We ran PBE on GaTeI in Pmn21 and found that its mean atomic volume is 39.9 A^3/atom.

We ran HSE06 on β-K2SO4-type thallium selenate and found that its theoretical smallest valence-to-conduction band separation at the same k-point is 4.80 eV, its theoretical band gap with SOC is 4.55 eV, its calculated density is 6.45 g/cm^3 and its energy above the convex hull of competing phases is -76 meV per atom. In the lab, Tl2SeO4 (Pnma) shows a density of 6.875 g/cm³ (orthorhombic, 298 K).